α-Al$_2$O$_3$ in R-3c, no. 167, O interstitial, spin magnetic moments of 2 and 1 μB in charge states +2 and +1, respectively by r2SCAN (remark: the same atoms are lower as another defect; the spin is unsure; one charge would lose its carrier to a band; such energies were too low in their lab check) => vertical emission energy for radiative capture of an electron by the defect in charge state +2 6.50 eV, vertical photoionization energy for hole emission from charge state +2 0.65 eV
3C-SiC in F-43m, vacancy of C next to a vacancy of C, 3C polytype, charge +1, spin 1/2, about Cs symmetry, nucleus: Si with 2 C at 2.02 Å and 3 Si at 2.38 to 2.63 Å, 2.63 Å from the atom with the most spin by HSE06 => integrated spin magnetization in the atom's Voronoi volume 0.099 electrons, s-orbital spin population in the atom's PAW sphere -0.011 electrons, atomic p spin population ρ$_p$ (PAW sphere) 0.001 electrons, integrated d spin density inside the atomic PAW sphere 0.029 electrons
AsH$_3$ adsorption on AlN(0001) covered by NH$_2$ on 0.75 and NH$_3$ on 0.25 of the top Al atoms, 1.00 intact molecules per nm² by r2SCAN+rVV10 (remark: the slab has an unscreened polarization field) => net Bader charge of the adsorbate 0.00 e, adsorption-induced vacuum level shift 0.07 eV
Si(100)-(2×1) with every dimer capped by one NH$_2$ and one H, the NH$_2$ groups aligned on one side of the row, surface N atom (bonded to 2 H and Si, and to Al of the adsorbate; donating an H bond to N; 0.1 Å below the adsorbate-free surface's top heavy atom) beside intact adsorbed AlCl3, adsorption density 0.85 nm⁻² by HSE06 ΔSCF on r2SCAN+rVV10 geometries (remark: its lab check passed, but had no case like this) => BE(N 1s) relative to E$_{vac}$ of the surface prior to adsorption (single-line experimental calibration) 403.80 eV
antiperovskite Y3SnC, r2SCAN structure by LAK => ρ₀λ figure of merit in the constant-mean-free-path approximation 22.8 ×10⁻¹⁶ Ω m²
gas-phase EI fragmentation pathway MoCl$_2$Br$_3$ + e⁻ → MoClBr$_3$ + Cl⁺ + 2e⁻ by CCSD(T)//ωB97X-D3(BJ) (remark: not checked against measurements; some of this molecule's thresholds have a large triples correction) => thermochemical threshold E$_{th}$(0 K) 14.75 eV
Al3Nb in I4/mmm, randomly placed Al vacancies, D022 structure, 3.1 per 100 lattice sites, or 4% of the Al sites by PBEsol => density 4.53 g cm⁻³, volume change relative to the perfect crystal with the same number of lattice sites (uncertainty at least 0.5 percentage points) -0.4 %
Br-loss channel forming SBr⁻ in DEA to gaseous SBr$_2$ by ωB97M-V//ωB97X-D3(BJ) (remark: not checked against measurements) => thermochemical threshold E$_{th}$(0 K) -0.50 eV
the 180° domain wall on (10-10) in wurtzite Al0.750Lu0.250N, the zigzag inversion boundary IDB*, one random arrangement of 216 sites by PBEsol on r2SCAN+rVV10 geometries (remark: not checked against measurements) => domain wall formation energy (DWE) 141 mJ/m², mean barrier for sideways motion of the flat domain wall by one step 370 mJ/m²
the reaction MoH* → Mo* + H* on Mo/N-terminated β-Mo2N(001) by harmonic transition-state theory on rev-vdW-DF2 (remark: this method missed its lab check on barriers) => log10(k$_f$/s⁻¹) at 200 °C 9.8, log10(k$_f$/s⁻¹) at 300 °C 10.5, log10(k$_f$/s⁻¹) at 400 °C 10.9, log10 of the reverse rate constant in s⁻¹ at 300 °C, per site at unit coverages 11.1
gas-phase dissociative electron attachment e⁻ + GeH2Et2 → GeH2Et⁻ + C2H5 by ωB97M-V//ωB97X-D3(BJ) (remark: not checked against measurements) => thermochemical threshold E$_{th}$(0 K) 1.69 eV
CH$_3$CCH(ads) → CH$_3$CC(ads) + H(ads) on the Mo(111) surface by harmonic transition-state theory on optB88-vdW//rev-vdW-DF2 (remark: the same calculation in rev-vdW-DF2 missed its lab check on barriers) => log10(k$_f$/s⁻¹) at 200 °C 8.3, log10(k$_f$/s⁻¹) at 300 °C 9.2, log10(k$_f$/s⁻¹) at 400 °C 9.8, log10 of the reverse rate constant in s⁻¹ at 300 °C, per site at unit coverages 5.0, log10 of the reactive sticking coefficient at 300 °C 0.0
intrinsic (111) stacking fault in a random A1-type Ag$_{0.833}$Al$_{0.167}$ solid solution, segregation not included by PBEsol on r2SCAN geometries (remark: the same calculation in r2SCAN missed its lab check) => stacking fault energy (SFE) 0.0 mJ/m²
Ru_3/m-ZrO$_2$(-111) (clean surface), most stable horizontal arrangement by r2SCAN+rVV10 (remark: the flat form isn't level) => minimum Ru–Ru distance within the cluster 2.25 Å, d$_{min}$ to surface O 2.03 Å, net Bader charge of the cluster 0.24 e, μ$_{spin}$(cluster), Hirshfeld 2.0 Bohr magnetons, binding energy of the cluster to the surface, relative to the free cluster in the same frozen geometry (positive if bound) 5.01 eV
rock-salt AlN doped with 8.33 at.% Er (cation basis), zero stress, one Al$_{44}$Er$_4$N$_{48}$ special quasirandom structure (SQS) by r2SCAN+rVV10 (remark: not checked against measurements) => unit-cell parameter a 4.127 Å
gas-phase EI fragmentation pathway TeOBr + e⁻ → TeBr + O⁺ + 2e⁻ by CCSD(T)//ωB97X-D3(BJ) (remark: not checked against measurements) => thermochemical threshold E$_{th}$(0 K) 17.05 eV
an isolated pair of neutral Kr and Ta atoms, lowest electronic state found, classical scattering by the repulsive part of the potential, by centre-of-mass energy by scalar-relativistic LDA (remark: not checked against measurements) => momentum-transfer cross section at 100 eV 5.03 Å², momentum-transfer cross section at 300 eV 3.18 Å², momentum-transfer cross section at 1000 eV 1.77 Å², momentum-transfer cross section at 3000 eV 0.987 Å²
C in Fd-3m, no. 227, Mo substitutional, spin magnetic moments of 0 and 1 μB in charge states +2 and +1, respectively by DD-r2SCAN (remark: such values missed their lab check) => full width at half maximum of the emission band at 0 K for electron capture at charge +2 0.19 eV
gas-phase dissociative electron attachment e⁻ + WF5(NEtMe) → WF4(NEtMe)⁻ + F by r2SCAN-D4//ωB97X-D3(BJ) (remark: not checked against measurements) => thermochemical threshold E$_{th}$(0 K) 3.73 eV
the reaction Al(CH3)2Cl2* + TaCl4* → Ta(CH3)Cl4* + Al(CH3)Cl2* on Al-terminated Al3Ta(110) by rev-vdW-DF2 (remark: the saddle is only one stage's, and another may be higher; DFT didn't follow the whole path; further bonds break past the saddle) => length of the breaking Al-C bond in the transition state 3.35 Å, C-Ta separation at the saddle point for the nascent bond 2.27 Å, ν$_{imag}$ of the transition state (magnitude, slab frozen) 27 1/cm, Bader charge on the adsorbate in the transition state (net) -2.23 e, ΔE$_{ZPE}$‡ for the forward reaction 0.03 eV
third transition state in the aqueous cleavage of the Si-N bond of Si(NH2)F2-NHSiH3 (a cluster model of silicon nitride) by HF with H3O⁺, 3 further explicit waters, etchant at 1 mol/L, its parts already together, associative path; at this point: H transfer by B3LYP-D4/C-PCM => distance between the central Si and the leaving N 1.792 Å, imaginary frequency magnitude 958 1/cm
amorphous In-Ga-Zn oxide (In:Ga:Zn = 2:1:3), Zn atom (bonded to 4 O at 1.94 to 2.04 Å), defect-free, quenched sample 1 by LAK on r2SCAN geometries (remark: such values missed their lab check; a learned potential made the glass) => C_Q(⁶⁷Zn) -21.8 MHz
NH$_2$/NH-terminated β-Si$_3$N$_4$(0001) with 6.0 NH$_2$ nm⁻² and 6.0 NH nm⁻², C atom (in CH3; bonded to 3 H, and to N of the surface) of reacted CH2 (turned into CH3 (with H from the slab, on N)), adsorption density 0.67 nm⁻² by r2SCAN on r2SCAN+rVV10 geometries (remark: other products may be lower) => Bader effective charge of carbon in the ground state 0.43 e, QTAIM charge of C in the presence of the core hole, including the hole's charge -0.75 e, extra electrons in the adsorbate's Bader volumes with the core hole relative to the ground state (overestimate of charge transfer) 0.67
gaseous CH2ClCH2Cl, name: 1,2-dichloroethane by binary-encounter-Bethe (BEB) theory on Hartree-Fock orbitals with an ωB97M-V threshold (remark: not checked against measurements) => electron-impact total ionization cross section (TICS) at 100 eV 10.7 Å², electron-impact total ionization cross section (TICS) at 200 eV 8.44 Å², electron-impact total ionization cross section (TICS) at 500 eV 4.89 Å², electron-impact total ionization cross section (TICS) at 1000 eV 2.95 Å²